Computed values

BiSbO4 (Cmmm) was studied in r²SCAN, where its directional harmonic mean hole mass ⟨1/m_h*⟩⁻¹ equals 0.707 mₑ.
PbGeSi14 (P-42m) was studied in GFN1-xTB (tight binding), where its VRH shear modulus G equals 38.73 GPa, its aggregate Young's modulus Y (VRH) equals 99.45 GPa, its C11 equals 114.7 GPa, its C12 equals 57.33 GPa, its C13 equals 57.58 GPa and its C33 equals 115.9 GPa.
KNaH4N2 (Pm) (at p = 3 GPa) was studied in LDA, where its calculated min. direct gap equals 2.228 eV.
NiPt (Pm-3m) was studied in PBE, where its density of states within about 0.2 eV of the Fermi energy equals 1.610 states/eV per atom.